Simulation summary

[r2SCAN+rVV10 with HSE06 band edges] triclinic ordered GeSe₀.₇₅S₀.₂₅ (P-1), bismuth substitutional on germanium (Bi_Ge), chemically ordered alloy, 2i lattice site, coordination shell of 1 S and 2 Se with mean radius 2.53 Å (remark: spin-orbit coupling matters here, and is left out; this method missed its lab check): transition level ε(1+/1-) measured from the VBM = 1.15 eV, transition level ε(1+/1-) measured down from the CBM = 0.31 eV
[r2SCAN-D4//ωB97X-D3(BJ)] gas-phase dissociative ionization e⁻ + MnCp(CO)(NH3) → MnCp(CO) + NH3⁺ + 2 e⁻ (remark: not checked against measurements; a ground state's spin is unsure): thermochemical threshold at 0 K = 10.73 eV
[DD-PBE0 on HSE06 geometries] monoclinic HfO₂ (P2₁/c), scandium substitutional on hafnium adjacent to a magnesium substitutional on hafnium (Sc_Hf–Mg_Hf), charge 0, spin 1/2, about C1 symmetry, nucleus: Mg with 7 O at 2.00 to 2.44 Å, part of the defect, 2.44 Å from the atom with the most spin (remark: the isotropic part lacks core polarization): A_iso(²⁵Mg) = 0.88 MHz, ²⁵Mg axial hyperfine parameter b (A∥ = a + 2b) = -0.25 MHz
[r²SCAN] non-crystalline In–Ga–Zn oxide with [In]:[Ga]:[Zn] = 5:1:3, O atom (bonded to 3 In and 1 Zn at 2.00 to 2.32 Å), pristine structure from quench run 6 (remark: such values missed their lab check; a learned potential made the glass): ¹⁷O C_Q = 1.91 MHz, quadrupolar asymmetry = 0.57
[HSE06 on r2SCAN geometries] non-crystalline In–Ga–Zn oxide with [In]:[Ga]:[Zn] = 3:1:2, In atom (bonded to 6 O and 1 H; to 6 O without the defect; 2.07 Å from the defect) at an O vacancy holding two H (charge 0; as two H on metals; the missing O was bonded to 1 In and 2 Zn; nearest metals Zn at 2.0 Å, In at 2.0 Å, Zn at 2.3 Å, In at 3.2 Å and Ga at 3.5 Å) (remark: such values missed their lab check, which had only other elements; a learned potential made the glass): C_Q (e²qQ/h) of ¹¹⁵In = -294 MHz
[rev-vdW-DF2] reaction Co(Me-amd)2* → Co(Me-amd)* + Me-amd* on Co/Si-terminated CoSi(100) precovered with 6.4 Cl per nm², 1.56 nm² cell, Me-amd: N,N'-dimethylacetamidinate (remark: this method missed its lab check on clean surfaces' barriers; the barrier may be far too high, as the path may not begin at the reactant's lowest pose; no saddle, and the path may rise further; DFT didn't follow the whole path): Ea along the proposed path (from the adsorbed reactant) = 0.59 eV, Ea,app along the proposed path (gas-phase reactant as reference) = -2.25 eV
[r²SCAN] c-In₂O₃, interstitial oxygen adjacent to a silicon substitutional on indium (Oᵢ–Si_In), charge -1, C1 symmetry, local vibrational mode: the 2nd highest of 6 found about its light atoms, mainly a stretch of O-Si (remark: its lab check passed, but had no case like this; further local modes may be missing): Δω_harm (²⁸Si→³⁰Si at defect Si) = -11.8 cm-1, ν_harm(¹⁸O) − ν_harm(¹⁶O) for isotopic substitution of the defect O = -3.0 cm-1, change in harmonic vibrational frequency on ¹⁸O labelling of one ¹⁶O lying 1.64 Å from the Si of the defect = -23.0 cm-1
[RPBE on rescaled r2SCAN geometries] tetragonal Os₂Al₃ (I4/mmm), free-standing (110) nanofilm (thickness 1.1 nm), number of atomic layers N = 5 (remark: this method missed its lab check on elements' work functions): WF = 4.67 eV
[HSE06 on r2SCAN geometries] amorphous indium-zinc oxide (1:3 In:Zn), O atom (of those within 4 Å) whose 1s level changes most at an O vacancy holding one H (charge +1) (remark: such values missed their lab check; a learned potential made the glass; some sites aren't minima in HSE06; some sites include a lasting rearrangement of the glass): 21-site mean of the magnitude of C_Q = eQV_zz/h for O-17 = 3.00 MHz, minimum magnitude of the ¹⁷O quadrupolar coupling constant C_Q over 21 sites = 1.16 MHz, unsigned ¹⁷O QCC (C_Q), max. over 21 sites = 5.22 MHz, site-to-site variation in the absolute ¹⁷O quadrupole coupling constant C_Q (1σ, 21 sites) = 1.06 MHz, mean abs(C_Q) of ¹⁷O bonded to 2 In and 2 Zn (4 sites) = 3.61 MHz, mean abs(C_Q) of ¹⁷O bonded to 1 In and 3 Zn (10 sites) = 2.90 MHz
[r2SCAN molecular dynamics] SiC (P63mc), recoiling Si atom, 4H polytype, on one of the polytype's inequivalent sites, bonded to 4 C, 192-atom cell at 0 K, kicked about 3° off [000-1], 68° from pointing at a bonded neighbour, on a line that passes 0.2 Å from the C atom 3.1 Å ahead, one trajectory after a recoil of 42.8 eV: PKA kinetic energy at t = 3.28 fs = 40.41 eV, PKA kinetic energy at t = 5.27 fs = 38.20 eV, PKA kinetic energy at t = 7.32 fs = 35.39 eV, PKA kinetic energy at t = 10.88 fs = 24.49 eV, PKA kinetic energy at t = 16.62 fs = 1.59 eV, PKA kinetic energy at t = 24.49 fs = 0.03 eV
[harmonic transition-state theory on RPBE//rev-vdW-DF2] reaction Ru(CH2CHCH2)2(cod)* → Ru(CH2CHCH2)(CH2CHCH)(cod)* + H* on Ru(0001) precovered with 7.5 CO per nm², 1.59 nm² cell, cod: 1,5-cyclooctadiene (remark: any barrier to entering the layer is left out; may be too fast, as any rise to the separated fragments isn't counted): base-10 logarithm of the reaction probability per incident gas molecule at 300 °C, if not blocked by the layer = -24.7
[r2SCAN+rVV10] Hf₀.₅Zr₀.₅O₂:Ti (12.5 cat%) in the monoclinic P21/c phase, εxx = εyy = -2% referred to the polar phase's (001) plane, this phase's own lowest-energy orientation, one SQS realization, Hf₁₄Zr₁₄Ti₄O₆₄: crystallographic density = 7.846 g/cm³, effective polar vibrational mode frequency = 354 cm-1